Simulation summary

compound & case & functional & remark & result \\
\hline
Br-terminated Si(100)-(2×1) (one Br per dimer atom) & one impact of a neutral 25 eV Cl atom, 0° incidence (along the normal), aimed 0.1 Å from the top Si atom, passing an Br 2.1 Å above the top at 0.77 Å and an Si at the top at 0.10 Å, slab temperature 0 K & r2SCAN molecular dynamics & not checked against measurements; one trajectory, not a mean & post-relaxation number of broken bonds between the remaining slab atoms 4; number of new slab bonds among the atoms that stay, after relaxing 4 \\
bare W(110) & one impact of a neutral 50 eV Ar atom, incident at 55° from the normal, on a line that passes 1.26 Å from W at the top and 1.01 Å from W at the top, slab at 0 K & r2SCAN molecular dynamics & not checked against measurements; one trajectory, not a mean & number of unhealed bond breaks in the slab 0.00 \\
amorphous InGaZnO$_{4}$ with no surface termination & one impact of a neutral 5 eV F atom, normal impact, aimed 0.1 Å from the top In atom, perpendicular distances of the path 1.69 Å to O level with the top and 0.10 Å to In 1.2 Å below the top, slab temperature 0 K & r2SCAN molecular dynamics & not checked against measurements; one trajectory, not a mean; a learned potential made the glass & number of unhealed bond breaks in the slab 0.00 \\
amorphous Al$_{2}$O$_{3}$ with no surface termination & one impact of a neutral 25 eV Ar atom, θ$_{in}$ = 0°, aimed 0.1 Å from the topmost atom, here O, along a line 0.10 Å from O in the top level and 1.49 Å from Al 0.5 Å below the top level, surface at 0 K & r2SCAN molecular dynamics & not checked against measurements; one trajectory, not a mean; a learned potential made the glass & post-relaxation number of broken bonds between the remaining slab atoms 4; number of new slab bonds among the atoms that stay, after relaxing 9 \\
chlorinated monoclinic HfO2(-111), with 2.3 terminal Cl and 6.9 bridging Cl per nm² & one impact of a neutral 50 eV Ar atom, incident along the normal, aimed at a point 0.1 Å from the highest Hf atom, on a line that passes 0.10 Å from Hf at the top and 1.27 Å from O 1.5 Å below the top, slab at 0 K & r2SCAN molecular dynamics & not checked against measurements; one trajectory, not a mean & number of unhealed bond breaks in the slab 0.00 \\
reconstructed bare β-Si$_{3}$N$_{4}$(0001) & one impact of a neutral 25 eV Ar atom, along the surface normal, targeted 0.1 Å off the highest Si atom, path 0.10 Å from Si (0.6 Å below the top) and 1.66 Å from N (at the top), 0 K slab & r2SCAN molecular dynamics & not checked against measurements; one trajectory, not a mean & number of unhealed bond breaks in the slab 0.00 \\